Calculated properties

## NiIrCu2 [C2/m]
r2SCAN results
field gradient Vzz (Ni): -5.22 ×10²¹ V/m²
field gradient's asymmetry (Ni): 0.13
quadrupole coupling size (Ni): 20.5 MHz
highest NQR line (Ni): 10.3 MHz
field gradient Vzz (Cu): 1.51 ×10²¹ V/m²
field gradient's asymmetry (Cu): 0.80

## I2Cl [C2]
r²SCAN+rVV10 results
field gradient Vzz (Cl): -20.3 ×10²¹ V/m²
field gradient's asymmetry (Cl): 0.93
quadrupole coupling size (Cl): 40.0 MHz
highest NQR line (Cl): 22.7 MHz

## SrCdInCl5 [C2/c]
r²SCAN+rVV10 results
field gradient Vzz (In): 7.11 ×10²¹ V/m²
field gradient's asymmetry (In): 0.50
quadrupole coupling size (In): 133 MHz
highest NQR line (In): 21.7 MHz

## V3CoNi4 [I4/mmm]
r2SCAN results
field gradient Vzz (Co): -4.54 ×10²¹ V/m²
field gradient's asymmetry (Co): 0.00
quadrupole coupling size (Co): 46.1 MHz
highest NQR line (Co): 9.87 MHz
field gradient Vzz (Ni): -1.69 ×10²¹ V/m²
field gradient's asymmetry (Ni): 0.73

## Sc2Se2S [C2/m]
r2SCAN results
field gradient Vzz (Se): 4.58 ×10²¹ V/m²
field gradient's asymmetry (Se): 0.11
field gradient Vzz (S): 2.03 ×10²¹ V/m²
field gradient's asymmetry (S): 0.71
quadrupole coupling size (S): 3.41 MHz
highest NQR line (S): 1.84 MHz

## Sr5Zn2Sn [I4/mcm]
r2SCAN results
field gradient Vzz (Zn): -1.73 ×10²¹ V/m²
field gradient's asymmetry (Zn): 0.17
quadrupole coupling size (Zn): 5.09 MHz
highest NQR line (Zn): 1.52 MHz

## La8GeP5 [I-4]
r²SCAN+rVV10 results
field gradient Vzz (Ge): 1.92 ×10²¹ V/m²
field gradient's asymmetry (Ge): 0.00
quadrupole coupling size (Ge): 9.09 MHz
highest NQR line (Ge): 1.51 MHz

## Ca2MoO4 [Pbca]
r²SCAN+U results
field gradient Vzz (Ca): 2.21 ×10²¹ V/m²
field gradient's asymmetry (Ca): 0.45
quadrupole coupling size (Ca): 2.18 MHz
highest NQR line (Ca): 0.458 MHz
field gradient Vzz (Mo): 7.41 ×10²¹ V/m²
field gradient's asymmetry (Mo): 0.95

## Rb3K2OsO6 [C2/m]
r2SCAN results
field gradient Vzz (K): 4.18 ×10²¹ V/m²
field gradient's asymmetry (K): 0.11
quadrupole coupling size (K): 6.09 MHz
highest NQR line (K): 3.05 MHz

## C14H12N2NiO2 [P21/c]
r²SCAN+rVV10 results
field gradient Vzz (N): -3.17 ×10²¹ V/m²
field gradient's asymmetry (N): 0.31
quadrupole coupling size (N): 1.57 MHz
highest NQR line (N): 1.30 MHz
field gradient Vzz (Ni): -15.0 ×10²¹ V/m²
field gradient's asymmetry (Ni): 0.70

## Ca3Sb2F [Pnma]
r²SCAN+rVV10 results
field gradient Vzz (F): 0.43 ×10²¹ V/m²
field gradient's asymmetry (F): 0.60

## ordered Rb0.5K0.5CoBr3 [C2/c]
r²SCAN+U+rVV10 results
field gradient Vzz (Rb): -2.31 ×10²¹ V/m²
field gradient's asymmetry (Rb): 0.98
quadrupole coupling size (Rb): 7.46 MHz
highest NQR line (Rb): 4.29 MHz
field gradient Vzz (K): -0.63 ×10²¹ V/m²
field gradient's asymmetry (K): 0.13

## Ru-1212 (Sr2EuCu2RuO8) [P4/mmm]
r²SCAN+U results
field gradient Vzz (Sr): 2.54 ×10²¹ V/m²
field gradient's asymmetry (Sr): 0.00
quadrupole coupling size (Sr): 18.8 MHz
highest NQR line (Sr): 3.13 MHz
field gradient Vzz (Cu): -10.9 ×10²¹ V/m²
field gradient's asymmetry (Cu): 0.00

## C12H8N2O4S3 [P21212]
r²SCAN+rVV10 results
field gradient Vzz (N): -2.31 ×10²¹ V/m²
field gradient's asymmetry (N): 0.32
quadrupole coupling size (N): 1.14 MHz
highest NQR line (N): 0.949 MHz

## Zr6ON [R32]
r2SCAN results
field gradient Vzz (O): -0.34 ×10²¹ V/m²
field gradient's asymmetry (O): 0.00
quadrupole coupling size (O): 0.210 MHz
highest NQR line (O): 0.063 MHz
field gradient Vzz (N): -0.23 ×10²¹ V/m²
field gradient's asymmetry (N): 0.00

## NbS2I2 [C2/m]
r²SCAN+rVV10 results
field gradient Vzz (Nb): 6.99 ×10²¹ V/m²
field gradient's asymmetry (Nb): 0.15
quadrupole coupling size (Nb): 54.1 MHz
highest NQR line (Nb): 9.00 MHz
field gradient Vzz (I): -40.8 ×10²¹ V/m²
field gradient's asymmetry (I): 0.71

## ZnNiP2O7 [P21/c]
r²SCAN+U results
field gradient Vzz (Zn): 7.07 ×10²¹ V/m²
field gradient's asymmetry (Zn): 0.08
quadrupole coupling size (Zn): 20.9 MHz
highest NQR line (Zn): 6.25 MHz
field gradient Vzz (Ni): -2.37 ×10²¹ V/m²
field gradient's asymmetry (Ni): 0.28

## CaFeAl11 [C2/m]
r2SCAN results
field gradient Vzz (Ca): 0.59 ×10²¹ V/m²
field gradient's asymmetry (Ca): 0.61
quadrupole coupling size (Ca): 0.582 MHz
highest NQR line (Ca): 0.120 MHz
field gradient Vzz (Fe): 1.18 ×10²¹ V/m²
field gradient's asymmetry (Fe): 0.03

## Sc6Rh2O [P21/c]
r2SCAN results
field gradient Vzz (Rh): 14.8 ×10²¹ V/m²
field gradient's asymmetry (Rh): 0.06
field gradient Vzz (O): -1.07 ×10²¹ V/m²
field gradient's asymmetry (O): 0.37
quadrupole coupling size (O): 0.660 MHz
highest NQR line (O): 0.193 MHz

## Sr5Pd2Ag2 [Cmce]
r2SCAN results
field gradient Vzz (Pd): -6.26 ×10²¹ V/m²
field gradient's asymmetry (Pd): 0.27
quadrupole coupling size (Pd): 99.9 MHz
highest NQR line (Pd): 29.6 MHz
field gradient Vzz (Ag): 1.35 ×10²¹ V/m²
field gradient's asymmetry (Ag): 0.78

## SrAgBiTe3 [P21/m]
r²SCAN+rVV10 results
field gradient Vzz (Bi): -12.5 ×10²¹ V/m²
field gradient's asymmetry (Bi): 0.24
quadrupole coupling size (Bi): 128 MHz
highest NQR line (Bi): 21.1 MHz

## Y2Rh5CuSi2 [P4/mbm]
r2SCAN results
field gradient Vzz (Si): -1.20 ×10²¹ V/m²
field gradient's asymmetry (Si): 0.65

## K2CaMgP2 [Ibam]
r²SCAN+rVV10 results
field gradient Vzz (K): -1.69 ×10²¹ V/m²
field gradient's asymmetry (K): 0.46
quadrupole coupling size (K): 2.47 MHz
highest NQR line (K): 1.28 MHz
field gradient Vzz (Ca): 2.85 ×10²¹ V/m²
field gradient's asymmetry (Ca): 0.43

## Sn3(BF4)F5 [P21/c]
r²SCAN+rVV10 results
field gradient Vzz (B): -0.28 ×10²¹ V/m²
field gradient's asymmetry (B): 0.27
quadrupole coupling size (B): 0.272 MHz
highest NQR line (B): 0.138 MHz

## La3Cu4Ga2 [C2/m]
r2SCAN results
field gradient Vzz (Ga): 6.22 ×10²¹ V/m²
field gradient's asymmetry (Ga): 0.52
quadrupole coupling size (Ga): 25.7 MHz
highest NQR line (Ga): 13.4 MHz

## ordered Cs1.5K0.5PoO3 [P-3m1]
r²SCAN+rVV10 results
field gradient Vzz (O): 11.7 ×10²¹ V/m²
field gradient's asymmetry (O): 0.15
quadrupole coupling size (O): 7.23 MHz
highest NQR line (O): 2.16 MHz

## K5NaH6 [C2/m]
r2SCAN results
field gradient Vzz (Na): -0.189 ×10²¹ V/m²
field gradient's asymmetry (Na): 0.25
quadrupole coupling size (Na): 0.474 MHz
highest NQR line (Na): 0.240 MHz

## BaPtGa3 [Cmcm]
r2SCAN results
field gradient Vzz (Ba): 4.84 ×10²¹ V/m²
field gradient's asymmetry (Ba): 0.02
quadrupole coupling size (Ba): 27.6 MHz
highest NQR line (Ba): 13.8 MHz

## In3GaSn [P21/m]
r2SCAN results
field gradient Vzz (Ga): 2.80 ×10²¹ V/m²
field gradient's asymmetry (Ga): 0.26
quadrupole coupling size (Ga): 11.6 MHz
highest NQR line (Ga): 5.86 MHz
field gradient Vzz (Sn): -3.36 ×10²¹ V/m²
field gradient's asymmetry (Sn): 0.63

## Li2PbTiO4 [Pmn21]
r2SCAN results
field gradient Vzz (Li): 0.173 ×10²¹ V/m²
field gradient's asymmetry (Li): 0.23
quadrupole coupling size (Li): 0.168 MHz
highest NQR line (Li): 0.085 MHz
field gradient Vzz (Pb): 20.1 ×10²¹ V/m²
field gradient's asymmetry (Pb): 0.98

## CaPt5Sb [R-3]
r2SCAN results
field gradient Vzz (Sb): -22.4 ×10²¹ V/m²
field gradient's asymmetry (Sb): 0.00
quadrupole coupling size (Sb): 294 MHz
highest NQR line (Sb): 88.1 MHz

## L12 Ni3Sn [Pm-3m]
r2SCAN results
field gradient Vzz (Ni): -3.99 ×10²¹ V/m²
field gradient's asymmetry (Ni): 0.00
quadrupole coupling size (Ni): 15.6 MHz
highest NQR line (Ni): 7.82 MHz
field gradient Vzz (Sn): 0.00 ×10²¹ V/m²